Calculated properties

| Formula | Space group | Case | Method | Result |
|---|---|---|---|---|
| PbCdI4 | P4/mmm, #123 | - | PET-MAD-S 1.6 (machine-learned potential) | lowest optical phonon at the zone centre (negative if imaginary) -66.96 cm⁻¹ |
| Pd2SbHg | Fm-3m, #225 | - | DFT (LDA) | lowest optical phonon at the zone centre (negative if imaginary) 101.5 cm⁻¹ |
| γ-triphosphorus pentanitride | Imm2, #44 | uniaxially strained by -1.2% along [001] | DFT-PBEsol | lowest optical phonon at the zone centre (negative if imaginary) 257.3 cm⁻¹; mean electronic relative permittivity 5.372; long-wavelength refractive index (mean over directions) 2.318 |
| InGaSe2 | - | sheet, uniaxial strain ε_xx = +2%, x ∥ shortest lattice vector | revPBE | lowest optical phonon at the zone centre (negative if imaginary) 44.08 cm⁻¹ |
| SrPd2As2 | I4/mmm | at 8 GPa | DFT-r2SCAN | lowest optical phonon at the zone centre (negative if imaginary) 56.83 cm⁻¹ |
| In8P3As5 | Amm2, #38 | - | PET-OMat-S (machine-learned potential) | lowest optical phonon at the zone centre (negative if imaginary) 46.00 cm⁻¹ |
| Hg2PF | R3m, #160 | - | SevenNet-l3i5 (machine-learned potential) | lowest optical phonon at the zone centre (negative if imaginary) 27.95 cm⁻¹ |
| Si3Ge5 | Pmm2, #25 | biaxially strained by -1.5% in the (100) plane | GFN1-xTB (tight binding) | lowest optical phonon at the zone centre (negative if imaginary) 65.14 cm⁻¹ |